Calculations on CsICl2 [R-3m, #166] with r²SCAN yield a calculated minimum vertical gap between the valence and conduction bands of 2.78 eV.
With HSE06, we obtain for Ca5MgSn3 [Imm2, #44] a calculated minimum vertical gap between the valence and conduction bands of 1.01 eV.
Calculations on KIn2Br3 [Cmcm, #63] with HSE06 yield a calculated minimum vertical gap between the valence and conduction bands of 2.12 eV.
With HSE06, we obtain for Rb3CuSnO5 [P2_1/m, #11] a calculated minimum vertical gap between the valence and conduction bands of 2.38 eV.
With HSE06, we obtain for LiMgAlAs2 [P-4m2, #115] a calculated minimum vertical gap between the valence and conduction bands of 1.50 eV.
With r²SCANh, we obtain for NaCuSe [P4/nmm, #129] a calculated minimum vertical gap between the valence and conduction bands of 1.23 eV and a mass density of 4.90 g cm⁻³.
Calculations on KTlH4 [I4_1/a, #88] with HSE06 yield a calculated minimum vertical gap between the valence and conduction bands of 4.36 eV.
With r²SCAN+rVV10, we obtain for Mg2Cd3S5 [P3m1, #156] a calculated minimum vertical gap between the valence and conduction bands of 1.99 eV.